Computed values

gaseous TaCl4(NH3), name: amminetetrachlorotantalum | ωB97M-V//ωB97X-D3(BJ) (remark: not checked against measurements) | adiabatic electron affinity: 1.64 eV
single Fe atom on free-standing pristine h-BN monolayer | r²SCAN+rVV10 (remark: not checked against measurements; assumes that the spin changes freely) | barrier to pass through the sheet from where it lands: 5.28 eV
clean Ag(111), ordered monolayer of the thiol C6H6S (R-SH → RS* + ½ H2, R = phenyl), 3.47 molecules per square nanometre, with 1 in the computational cell | rev-vdW-DF2 (remark: not checked against measurements) | work function of the uncoated surface: 4.80 eV
amorphous InGaZnO4 of low density (5.24 g/cm³), In atom (bonded to 5 O at 2.07 to 2.26 Å), defect-free, quenched sample 6 | HSE06 on r²SCAN geometries (remark: such values missed their lab check, which had only other elements; a learned potential made the glass) | quadrupole coupling C_Q of ¹¹⁵In: 97 MHz
solution-phase equilibrium [Zr(OH)3(H2O)3]⁺ ⇄ [Zr(OH)4(H2O)2] + H⁺ (solvent: water) | ωB97M-V/SMD//B3LYP-D4 with 12 explicit outer waters (remark: this method missed its lab check; the method's mean absolute error on like measurements is 1.6 log units) | pKa at 25 °C: 5.9 | standard Gibbs energy of reaction at 25 °C: 33.7 kJ/mol
amorphous HfO2 with 6.7 F/nm², reaction Hf(CO)2* + 4 F* → Hf vacancy + HfF4(CO)2(g) at a top Hf atom (originally bonded to 5 F and 1 O), in-plane supercell area: 1.19 nm2 | r²SCAN+rVV10 (remark: not checked against measurements; a state may be metastable; one patch of a glass that a learned potential made; the surface is metastable, as it has a lower form) | desorption energy of the etch product: 3.96 eV
the gas-phase oxidative addition Rh(CH2CHCH2)(CO)2 + HCl → RhH(CH2CHCH2)Cl(CO)2 | ωB97M-V//ωB97X-D3(BJ) (remark: this method missed its lab check on activation energies) | activation enthalpy at 298 K (from separated reactants, singlet path): 55.6 kJ/mol
bare (0001) face of alpha-phase Al2O3, etch step *AlF + HF(g) → *AlF-F + H (on 1 O) (HF splitting its H-F bond; once the site has reacted with 1 HF), in-plane supercell area: 1.37 nm2 | ωB97M-V//r²SCAN+rVV10 (remark: not checked against measurements; a barrierless path may exist) | activation barrier (from the adsorbed state): 0.62 eV | transition-state energy (relative to the separated reactants): -0.04 eV | reverse barrier: 0.28 eV
β-Si3N4(0001) with 6.0 NH2 and 6.0 NH per nm², reaction N-Hf(C5H5)(NMe2)2* + N2H4 → N-Hf(C5H5)(NMe2)(NHNH2)* + HNMe2 (co-reactant's ligand exchange; following N-H* + HfCp(NMe2)3 → N-Hf(C5H5)(NMe2)2* + HNMe2; the grafted Hf is bonded to one NH of the surface), 1.50 nm² cell | r²SCAN+rVV10 (remark: not checked against measurements) | adsorption energy before reaction (negative if bound): -0.53 eV | reaction energy (from the separated reactants to the separated products): -0.06 eV | reaction energy (from the separated reactants to the separated products, at the best site found): -0.42 eV | reaction energy (from the separated reactants to the adsorbed products, before desorption): -0.08 eV | desorption energy of the gaseous product: 0.02 eV
surface reaction MoOCl4(a) → MoCl4(a) + O(a) on the Si termination of tetragonal MoSi2(112) in the presence of 12.1 preadsorbed O atoms per nm², periodic surface cell of 1.24 square nanometres | harmonic transition-state theory on RPBE//rev-vdW-DF2 (remark: the surface itself rearranges; an adsorbed state may be short-lived; it may split as it lands; the layer has a lower arrangement that the search missed; the barrier may be too high, as the path starts above the reactants' lowest state; may include a further rebuilding of the surface; may be too fast, as any rise to the separated fragments isn't counted) | log10 of the forward rate constant in s⁻¹ (200 °C): -10.1 | log10 of the forward rate constant in s⁻¹ (300 °C): -5.9 | log10 of the forward rate constant in s⁻¹ (400 °C): -2.9
gas-phase reaction BMe2(vinyl) → BHMe2 + C2H2 | transition-state theory on ωB97M(2)//PBE0-D3(BJ) (remark: not checked against measurements) | log10 of the high-pressure rate constant in s⁻¹ (200 °C): -11.6 | log10 of the high-pressure rate constant in s⁻¹ (300 °C): -7.2 | log10 of the high-pressure rate constant in s⁻¹ (400 °C): -4.1
perovskite-type SrTiO3/CaHfO3 superlattice with (111) interfaces, Pc phase at zero stress, repeating sequence of 1 and 1 cation layers | r²SCAN+rVV10 (remark: not checked against measurements) | share of O in the valence band edge: 0.94 | share of Ti in the conduction band edge: 0.77 | share of Hf in the conduction band edge: 0.15 | share of O in the conduction band edge: 0.06